DFT results

Calculations on cyclo[CH(SiH<sub>3</sub>)CHCHCHCH] adsorbed on the Ni-terminated (100) surface of δ-Ni<sub>2</sub>Si (lattice axes b < a < c) with detailed balance with unit sticking on optB88-vdW//rev-vdW-DF2 (remark: the same calculation in rev-vdW-DF2 missed its lab check on binding energies) yield a common logarithm of the desorption rate coefficient k<sub>des</sub> in s⁻¹ at 200 °C of -10.8, a common logarithm of the desorption rate coefficient k<sub>des</sub> in s⁻¹ at 300 °C of -5.5 and a common logarithm of the desorption rate coefficient k<sub>des</sub> in s⁻¹ at 400 °C of -1.8.
With detailed balance with unit sticking on RPBE//rev-vdW-DF2, we obtain for ZnF<sub>2</sub> adsorbed on the Mo(110) surface (remark: the same calculation in rev-vdW-DF2 missed its lab check on binding energies; an adsorbate has partly split; some starts fell apart, so it may be short-lived) a common logarithm of the desorption rate coefficient k<sub>des</sub> in s⁻¹ at 200 °C of -4.2, a common logarithm of the desorption rate coefficient k<sub>des</sub> in s⁻¹ at 300 °C of -0.8 and a common logarithm of the desorption rate coefficient k<sub>des</sub> in s⁻¹ at 400 °C of 1.5.